DFT results

Q: What does r2SCAN give for cubic TiTaFe<sub>4</sub> in F-43m, #216?
A: The magnetization M is 1.2 μB per atom.

Q: What does r2SCAN give for monoclinic TiTa<sub>2</sub>C<sub>2</sub> in C2/c, #15?
A: The elastic constant C<sub>44</sub> is 128 GPa, the elastic constant C<sub>55</sub> is 128 GPa, the elastic constant C<sub>66</sub> is 94.5 GPa, the elastic constant C<sub>15</sub> is 17.2 GPa, the elastic constant C<sub>25</sub> is -45.3 GPa and the elastic constant C<sub>35</sub> is 23.4 GPa.

Q: What does r2SCAN give for tetragonal CoNiSb in P4/nmm, #129?
A: The maximum sphere-projected spin moment is 1.82 μB.

Q: What does r2SCAN give for Cm2ReO5 in I4/m?
A: The m* of holes parallel to the (001) plane is 12 m_0 and the hole eff. mass (c direction) is 1.9 m_0.

Task: estimate the r2SCAN result for monoclinic Ba<sub>2</sub>MgIn<sub>2</sub> in C2/m, #12.
Answer: unscreened intraband plasma energy 2.18 eV, lowest unscreened intraband plasma energy over electric-field directions 1.83 eV, lowest plasmon frequency 9.74 eV, total solar absorptance of an opaque surface 48 %, visible light transmittance of a 10 nm film 30 % and hyperbolic window width 0.00 eV

Q: What does r2SCAN give for cubic Sc<sub>6</sub>Al<sub>2</sub>N in Fm-3m, #225?
A: The G-modulus is 54.4 GPa, the Young's modulus of elasticity is 134 GPa, the lateral contraction ratio ν is 0.23, the crystal density is 3.22 g/cm³, the bulk modulus B is 82.9 GPa and the universal elastic anisotropy index is 0.60.

Q: What does r2SCAN give for Sr2MgPt3Si4 in P-4m2?
A: The R(450 nm) is 41 %, the R(550 nm) is 52 %, the R(633 nm) is 60 % and the R(650 nm) is 62 %.

Q: What does r2SCAN give for cubic Y<sub>6</sub>MgIn in Pm-3, #200?
A: The magnetization M is 0.0 μB per atom.

Q: What does r2SCAN give for tetragonal Y<sub>4</sub>Sn<sub>2</sub>Sb in I-42d, #122?
A: The ΔH<sub>f</sub> is -1.0 eV per atom.

Q: What does r2SCAN give for tetragonal Nb<sub>8</sub>Zn in I4/mmm, #139?
A: The hyperbolic window width is 0.00 eV and the average interband ε₂ between 800 and 2500 nm is 64.

Q: What does r2SCAN give for tetragonal TiPt<sub>12</sub>In<sub>3</sub> in P4/mmm, #123?
A: The mean atomic volume is 16 A^3/atom.

Task: estimate the r2SCAN+SOC result for triclinic KTeS<sub>3</sub> in P-1, #2.
Answer: energy separation of the spin-split valence bands 0.00 meV, α (VB spin splitting) 0.00 eV Å, spin splitting of the conduction band 0.00 meV and spin-splitting strength α in the conduction band 0.00 eV Å